Simulation summary

## c(4×4)β reconstruction of clean GaAs(001), neutral Cd atom on Ga's site, 1.28 nm² supercell
HSE06-D3(BJ)//r2SCAN+rVV10 results
remark: r2SCAN+rVV10 missed its lab check; may include the trapping of the dopant's carrier
segregation energy, atomic layer 9 → atomic layer 3 (negative values favor segregation): -0.67 eV
layer-9-to-layer-5 segregation energy, counting atomic layers (negative means favourable): -0.13 eV